Simulation summary

[ωB97X-D3(BJ)] gaseous NbCl5(SMe2), name: pentachloro(dimethyl sulfide)niobium: widest angle at niobium between Nb–Cl and Nb–S bonds = 178 deg